reduced-density amorphous InGaZnO4 (ρ = 4.75 g cm⁻³), O atom (bonded to 1 Ga and 2 Zn; to 1 In, 1 Ga and 1 Zn without the defect; 2.50 Å from the defect) at interstitial H (charge -1; as a hydroxyl; nearest metals Zn at 2.4 Å, In at 2.6 Å, In at 2.6 Å, In at 2.9 Å and Zn at 3.2 Å) | LAK on r2SCAN geometries (remark: such values missed their lab check; a learned potential made the glass; it may ionize in a larger cell; metals trap two of the electrons, and in HSE06 such forms are almost never as stable as charge +1) | C_Q (e²qQ/h) of ¹⁷O: 3.95 MHz
bare cubic TaN(100), distorted, reaction HfI4 → HfI3* + I*, supercell area of 1.54 nm² | r2SCAN+rVV10 (remark: this method missed its lab check on barriers; its electronic state is in doubt; the ideal slab's distortion is peculiar to this cell) | surface reaction barrier starting from the adsorbed state: 0.67 eV